Compound, System, Theory, Magnetisation integrated within the GeF group's atomic spheres at t = 176.94 fs [μ_B], Magnetisation integrated within the GeF group's atomic spheres at t = 225.97 fs [μ_B]
clean Ge(100)-p(2×2) buckled-dimer surface after addition of 1.6 F atoms per nm², "recoil ejection of GeF from the surface, kick along the outward normal to the group GeF as a whole, which has 3 Ge-Ge bonds to the surface and whose Ge lies 1.68 Å below the highest atom, 1.28 nm² cell at 0 K, one trajectory after a recoil of 5.713 eV", r2SCAN molecular dynamics, 0.26, 0.33